Simulation summary

Calculations on In2S3 [R-3] with DFT (LDA) yield a calculated bandgap of 0.31 eV. Measurements on In2S3 (I41/amd) find a band gap of 2.1 eV.
Calculations on ZrAl [P4/mmm] with DFT-PBEsol yield a calculated bandgap of 0.00 eV. Experiment gives ZrAl (Cmcm) a band gap of 0 eV (metallic, no gap).